First-principles data

α-cristobalite SiO₂(101) with a single-silanol density of 4.9 nm⁻², reaction O-H* + Al(iBu)3 → O-Al(iBu)2* + isobutane (first ligand exchange), 1.63 nm² cell by r²SCAN+rVV10 → zero-point correction to the activation barrier (from the adsorbed state) -0.10 eV, zero-point correction to the transition-state energy (relative to the separated reactants) -0.08 eV, zero-point correction to the adsorption energy before reaction 0.02 eV, zero-point correction to the reaction energy (from the separated reactants to the separated products) 0.06 eV
TiO₂/HfO₂ superlattice (rutile phase, (100) stacking), 7 and 1 cation planes in turn, stress-free, space group P2, the ideal rutile cell's axes, single domain at 0 K and fixed strain by PBEsol (remark: the same calculation in r2SCAN+rVV10 missed its lab check; the rutile cell can't hold a distortion that may lower it; functionals disagree on whether it's polar; the cell is polar, so this may be a frozen ferroelectric's response; undoped rutile TiO2 comes out much too soft) → mean static permittivity 156, static permittivity normal to the layers 116, static permittivity along a 116, static permittivity along b 148, static permittivity along c 203
HfO2 (Pca21), Al on Hf's site next to Ti on Hf's site, in its lowest form at each charge by HSE06 (remark: the pair may not be bound; the supercell may bias an open shell's anisotropy; it may have changed its form; not checked against measurements) → transition level above the valence band top at -2% biaxial strain in the (001) plane (-2/-3) 5.458 eV
gaseous CuF(hfac), name: fluoro(hexafluoroacetylacetonato)copper by G0W0@ωB97X-D3(BJ)//ωB97X-D3(BJ) (remark: not checked against measurements) → binding energy of occupied level 25 (counted from the highest, with levels of like energy grouped) 16.9 eV, binding energy of occupied level 26 (counted from the highest, with levels of like energy grouped) 17.4 eV, binding energy of occupied level 27 (counted from the highest, with levels of like energy grouped) 17.4 eV, binding energy of occupied level 28 (counted from the highest, with levels of like energy grouped) 17.4 eV, binding energy of occupied level 29 (counted from the highest, with levels of like energy grouped) 17.5 eV, binding energy of occupied level 30 (counted from the highest, with levels of like energy grouped) 18.3 eV
otherwise clean (101̄0)-oriented AlN surface, reaction H2O(g) + H* → OH* + H2(g) (exchange with a surface group; the molecule's H atom bonds to the surface group's H atom, and the rest of the molecule stays on the surface) at a surface Al atom, 1.23 nm² cell by r²SCAN+rVV10 → zero-point correction to the activation barrier (from the adsorbed state) -0.10 eV, zero-point correction to the transition-state energy (relative to the separated reactants) 0.01 eV, zero-point correction to the adsorption energy before reaction 0.11 eV, zero-point correction to the reaction energy (from the separated reactants to the separated products) -0.11 eV
the reaction BH3* + I* → BH2* + HI* on Mo(321) precovered with 6.3 I per nm², 1.11 nm² cell by RPBE//rev-vdW-DF2 (remark: the barrier may be too high, as the path starts above the reactants' lowest state; the layer rearranges into a higher form than its reference, and a lower one may exist) → activation barrier from the separately adsorbed reactants 2.27 eV, energy of the transition state less that on the clean surface, both relative to the gas 1.52 eV
amorphous InGaZnO_x (In/Ga/Zn molar ratio 5/1/3), O atom (bonded to 2 In and 2 Zn; 3.46 Å from the defect) at an O vacancy holding one H (charge -1; as H on metal; the missing O was bonded to 4 In; nearest metals In at 1.7 Å, In at 1.8 Å, In at 2.2 Å, In at 2.4 Å and Zn at 3.2 Å) by r2SCAN (remark: not checked against measurements; a learned potential made the glass; it may ionize in a larger cell; metals trap two of the electrons, and in HSE06 such forms are almost never as stable as charge +1; without the cell's charged background, about 0.2 eV higher per unit of positive charge; with the core hole its sign may differ) → initial-state O 1s binding-energy shift (relative to its element's mean in the defect-free film) 0.01 eV, initial-state O 1s binding-energy shift (relative to the same atom without the defect) 0.02 eV
amorphous form of Ga₂O₃, O atom (bonded to 3 Ga; 2.53 Å from the defect) at interstitial H (charge -1; as H on metal; nearest metals Ga at 1.6 Å, Ga at 1.8 Å, Ga at 2.8 Å, Ga at 2.8 Å and Ga at 3.0 Å) by LAK on r²SCAN geometries (remark: such values missed their lab check; a learned potential made the glass; usually not the lowest form at this charge; includes a lasting rearrangement of the glass) → quadrupole coupling C_Q of ¹⁷O 3.78 MHz
1.4×10²¹ cm⁻³ Be-doped InAlP₂ (P-4m2 host, In-site dopant fraction 12.5%), ordered alloy, periodic array of neutral dopants, at the undoped r2SCAN lattice by r2SCAN (remark: not checked against measurements) → mean linear lattice strain if the cell were freed -0.961 %, lattice strain along c if the cell were freed -0.754 %, lattice strain perpendicular to c if the cell were freed -1.064 %, linear lattice strain per dopant density -7.06 Å³, calculated change in the band gap from the dopants' lattice strain alone -0.061 eV
HfO₄Zr (No. 7), aluminum–lanthanum complex (Al(Hf)–La(Hf)), polar orthorhombic phase, Hf and Zr in alternate (001) planes, charge -1, spin 1/2, about C1 symmetry, nucleus: O with 2 Hf at 2.05 to 2.13 Å and 1 Zr at 2.17 Å, 4.86 Å from the atom with the most spin by HSE06 (remark: this charge is never the stable one) → principal ¹⁷O hyperfine value (smallest in size) -0.29 MHz, principal ¹⁷O hyperfine value (middle in size) -0.41 MHz, principal ¹⁷O hyperfine value (largest in size) -10.0 MHz, core-polarization part of the isotropic ¹⁷O hyperfine coupling 2.62 MHz
In replacing Si near the amorphous SiO₂/amorphous InGaZnO₄ interface (structural model 2), 3.0 Å into the amorphous SiO2 from interface 1, at a site bonded to 4 O, Fermi level at the VBM of amorphous InGaZnO4, against tetragonal In and Si by HISS (remark: one site in one model; a hybrid's energy for a metal is a doubtful reference; not checked against measurements) → formation energy (charge +1) 6.58 eV, formation energy (charge 0) 8.02 eV, formation energy (charge -1) 9.30 eV
InGaZnO4 (P2/m), W on In's site next to a vacancy of Ga, with its cations ordered, on the In site with 6 O neighbours at a mean 2.19 Å, net spin 0 μB at charge 0 and 1 μB at charge -1, in a metastable form at charge 0 by HSE06 (remark: the same atoms are lower as another defect; from an extrapolated curve; such values missed their lab check) → relaxation energy (charge -1, from the geometry of charge 0) 1.14 eV, Huang Rhys factor (charge -1, from the geometry of charge 0) 47
(001) facet of SnF₄, reaction Sn(C2H5)2* + F* + Zn(C2H5)2(g) → Sn(C2H5)3* + ZnF(C2H5)(g) at a top Sn atom (originally bonded to 6 F), 1.65 nm² cell by rev-vdW-DF2//r²SCAN+rVV10 (remark: not checked against measurements; a state may be metastable) → reaction energy of the ligand's uptake 0.09 eV
amorphous InGaZnO_x (In/Ga/Zn molar ratio 3/2/1), O atom (bonded to 2 In and 1 Ga at 1.86 to 2.09 Å), defect-free, quenched sample 6 by r2SCAN (remark: such values missed their lab check; a learned potential made the glass) → quadrupole coupling C_Q of ¹⁷O 4.90 MHz, field-gradient asymmetry η 0.32
bixbyite In₂O₃, gallium–fluorine complex (Ga(In)–Fᵢ), in its lowest form at each charge by r2SCAN (remark: the supercell may bias an open shell's anisotropy; not checked against measurements) → lowest principal value of the elastic dipole (positive if it expands the crystal) (charge 0) -5.0 eV, middle principal value of the elastic dipole (positive if it expands the crystal) (charge 0) -1.5 eV, highest principal value of the elastic dipole (positive if it expands the crystal) (charge 0) 3.7 eV
hexagonal La₂O₃ (No. 164), nitrogen–vacancy complex (N(O)–V(La)), charge -3, spin 1/2, on the O site with 6 La at a mean 2.73 Å, about C1 symmetry by HSE06 → net spin on all the La atoms 0.05 electrons, net spin on all the N atoms 0.90 electrons, net spin on all the O atoms 0.05 electrons
hexagonal GeO₂, diffusion of interstitial ruthenium, path: the lowest for long-range travel along one line, charge +1 by r2SCAN (remark: not checked against measurements) → migration barrier 0.22 eV, migration volume (positive if pressure raises the barrier) 7.4 Å³
the aqueous cleavage of the Sn-O bond of Sn(OH)3-OSn(OH)3 (a cluster model of SnO2) by oxalic acid, 3 further explicit waters, etchant at 1 mol/L, a path on which the metal first binds the new group by PBE0-D3(BJ)/SMD//B3LYP-D4 (remark: this method missed its lab check; includes the metal's uptake of water; the metal may hold too few waters; forms with a further bridge, which can be much lower, were left out) → Gibbs energy of the reactant complex relative to the separated reactants (25 °C) -67.5 kJ/mol, Gibbs energy of the first transition state relative to the separated reactants (Sn-O forms, 25 °C) -66.9 kJ/mol, Gibbs energy of the first intermediate relative to the separated reactants (with the bond whole and a new group other than water on the metal, 25 °C) -90.1 kJ/mol, Gibbs energy of the second transition state relative to the separated reactants (Sn-O forms, 25 °C) -62.7 kJ/mol, Gibbs energy of the second intermediate relative to the separated reactants (with the bond whole and a new group other than water on the metal, 25 °C) -137.9 kJ/mol, Gibbs energy of the product complex relative to the separated reactants (25 °C) -109.4 kJ/mol
wurtzite GaN (P63mc), Nb on Ga's site, charge 0, spin 1, about C3v symmetry, nucleus: N with 3 Ga at 1.93 Å and 1 Nb at 2.16 Å, 2.16 Å from the atom with the most spin by HSE06 → isotropic ¹⁴N hyperfine coupling a -3.22 MHz, axial ¹⁴N hyperfine coupling b (A∥ = a + 2b) -0.70 MHz, quadrupole coupling eQVzz/h of ¹⁴N -1.02 MHz, field-gradient asymmetry η 0.00, net spin on the atom (in its Voronoi cell) 0.072 electrons, net s spin on the atom (in its PAW sphere) -0.002 electrons
AlSb (F-43m) at 6.25% Cd occupancy of the Al site (1.1×10²¹ Cd atoms per cm³), periodic array of neutral dopants, at the undoped r2SCAN+rVV10 lattice, no spin-orbit coupling by HSE06 on r²SCAN geometries (remark: this method missed its lab check) → calculated change in the band gap (undoped host with as many holes in jellium) 0.010 eV, optical effective mass (undoped host with as many holes in jellium) 0.437 m_e, unscreened plasma energy (undoped host with as many holes in jellium) 1.84 eV
(0001)-oriented wurtzite Al₀.₆₇Sc₀.₃₃N sandwiched between bottom Mo(110) and top Al(111) in short circuit, 8 cation planes thick, ordered alloy with zigzag chains of the rarer cation, bcc Mo and fcc Al strained to fit the film, abrupt single-domain model, polarized toward the top interface, planes counted from the interface that the polarization points away from by r²SCAN+rVV10 (remark: not checked against measurements) → density of states at the Fermi level in cation plane 1 0.042 per eV per cation, density of states at the Fermi level in cation plane 2 0.0046 per eV per cation, density of states at the Fermi level in cation plane 3 0.00059 per eV per cation, density of states at the Fermi level in cation plane 4 8.5e-05 per eV per cation, density of states at the Fermi level in cation plane 5 0.00016 per eV per cation, density of states at the Fermi level in cation plane 6 0.00076 per eV per cation
CF2 adsorbed on fluorinated monoclinic ZrO2(001), with 7.5 bridging F per nm², coverage 0.93 per nm², intact by r²SCAN+rVV10 → deformation energy of the surface 1.12 eV, deformation energy of the adsorbate 0.43 eV, interaction energy of the deformed adsorbate and surface -2.98 eV, nonlocal dispersion term of the adsorption energy -0.23 eV, zero-point energy change on adsorption 0.10 eV, highest harmonic wavenumber of the adsorbate 1214 cm-1
Zn+Mo co-substituted ZrO₂ with the tetragonal P42/nmc structure (cation-site fractions: 6.25% Zn, 6.25% Mo), stress-free, one quasi-random Zr28Zn2Mo2O64 cell by PBEsol (remark: not checked against measurements; the tetragonal cell is distorted, and is tetragonal only on average; the cell is held, and may deform if free) → mean optical permittivity 5.65
amorphous InGaZnO_x (In/Ga/Zn molar ratio 3/1/2), Zn atom (bonded to 4 O; 2.51 Å from the defect) at interstitial H (charge +1; as a hydroxyl; nearest metals Zn at 2.5 Å, In at 2.5 Å, In at 2.8 Å, In at 2.9 Å and Ga at 2.9 Å) by HSE06 on r²SCAN geometries (remark: such values missed their lab check; a learned potential made the glass) → quadrupole coupling C_Q of ⁶⁷Zn 31.7 MHz